First-principles data

| formula | space group | system | method | remark | result | experiment |
|---|---|---|---|---|---|---|
| PbSnGe$_{2}$ | Pmm2 | -1.6% biaxial strain in the (100) plane | PBE | - | N(E) within ~0.2 eV of E$_{F}$ 0.166 states/eV per atom | - |
| Pd5CdAs | P4/mmm | -2.25% uniaxial strain along [001] | r²SCAN | - | mean atomic volume 16.1 Å³ per atom | - |
| ordered Ga$_{0.5}$In$_{0.5}$As$_{0.5}$Sb$_{0.5}$ | P3m1 | - | SevenNet-l3i5 (machine-learned potential) | - | arithmetic mean of the Voigt and Reuss shear moduli 19.42 GPa; E$_{VRH}$ 50.51 GPa; elastic constant C$_{11}$ 68.03 GPa; elastic constant C$_{12}$ 27.70 GPa; elastic constant C$_{13}$ 28.42 GPa; elastic constant C$_{33}$ 74.57 GPa | - |
| Ba2ZrTiO6 | P4/mmm | -1.6% biaxial strain in the (100) plane | PBEsol | - | mean atomic volume 13.3 Å³ per atom | - |
| Sn$_{8}$AuCo | C222 | - | PBE | doubtful: it includes the strain energy of another functional's geometry | E$_{form}$ -0.05 eV/atom | - |
| V$_{3}$O$_{4}$ | Fd$\bar{3}$m | -2.4% biaxial strain in the (001) plane | MACE-MPA-0 (machine-learned potential) | - | mean atomic volume 11.3 Å³ per atom | - |
| ordered Hf$_{0.5}$Ti$_{0.5}$S$_{2}$ | I$\bar{4}$m2 | - | PET-OMat-S (machine-learned potential) | - | E$_{form}$ -1.29 eV/atom | - |
| La3Tl | Pm-3m | +2.4% biaxial strain in the (001) plane | MS2 | - | computed energy band gap 0.00 eV | unstrained La3Tl (L1_2, AuCu3 type, Pm-3m): band gap 0 eV (a metal, no gap) |
| AgCuSn8 | C222 | - | PBE | - | mean atomic volume 25.6 Å³ per atom | - |
| InAuO | P4/mmm | - | LDA | - | lowest optical-branch frequency at the BZ center (negative for an imaginary mode) -45.05 1/cm | - |
| Na$_{2}$TeO$_{3}$ (disodium tellurite) | Pma2 | +1.5% uniaxial strain along [100], other dimensions held | PBE | - | electron band mass 1.02 m_e | - |
| InAlPAs | R3m | - | PBEsol | - | computed smallest direct gap 0.746 eV | - |